Computed values

We ran PBEsol on the (001) surface of FeB-type HfSi (Pnma) (7.8 Å film) (remark: doubtful: it includes the strain energy of another functional's geometry) and found that its surface energy σ is 2.61 J/m2.